First-principles data

PBEsol predicts that MnSbSe2I [C2/m] has a theoretical widest gap near the Fermi level of 0.308 eV and a theoretical gap between filled and empty levels of 0.308 eV.